crystal; space group; system; theory; remark; result
CsHfBr3; P63/mmc; -; GGA-PBEsol; -; atomic volume 31 A^3/atom
trigonal HgCd2S2Se(11-20); P3m1, No. 156; t_film = 6.4 Å; HSE06@PBE; -; computed band-gap energy 2.1 eV
rhombohedral Li2HCl(10-10); R-3m, No. 166; t_film = 6.7 Å; GGA-PBEsol; -; electron affinity χ 1.8 eV
tetragonal Li2BaGeS4(100); I-42m, No. 121; t_film = 16.7 Å; GGA-PBE; -; ionisation energy 6.1 eV
monoclinic GaAl5As6 (gallium aluminum arsenide); C2/m, No. 12; (100) surface, t_film = 6.7 Å; LDA; -; electron work function 4.7 eV
monoclinic Mo4S5SeTe2; Cm, No. 8; atomically thin sheet, 1-layer; LDA; doubtful; ionisation energy 5.2 eV
IrNiGe2; Pmn21; (100) surface, 3.6 Å film; LDA; -; electron work function 4.9 eV
Mg-Pd compound MgPd; -; (110) slab, t ≈ 9 Å, outermost Mg atoms replaced with In; GGA-PBE; -; electron work function 4.5 eV
orthorhombic V-Co-Cu compound VCoCu(010); Imm2, No. 44; t_film = 14.0 Å; r²SCAN+rVV10; -; electron work function 4.6 eV
trigonal GeSi5; P3m1, No. 156; V_Si^{0} (site 7 of 10), 36 atoms per supercell; r²SCAN; doubtful; "net spin magnetic moment per cell 0.223 μ_B; largest atomic spin magnetic moment 0.046 μ_B"
trigonal Mg3CdZn2O6 (magnesium cadmium zinc oxide); P3m1, No. 156; Al_Zn (site 1 of 2), 1 of 6 replaced; LDA; -; "lattice parameter a 3.262 angstrom; cell parameter along the c axis 15.74 angstrom; ⟨d⟩ from the doped site to its 4 NNs 1.801 angstrom; atomic volume change ΔΩ/Ω0 -0.337 %"
rhombohedral PbSnTe2 (lead tin telluride); R-3m, No. 166; Sb_Pb, 25% Sb doping; GGA-PBE; -; "lattice parameter a 4.567 angstrom; cell parameter along the c axis 22.41 angstrom; ⟨d⟩ from the doped site to its 6 NNs 3.202 angstrom; atomic volume change ΔΩ/Ω0 -1.300 %"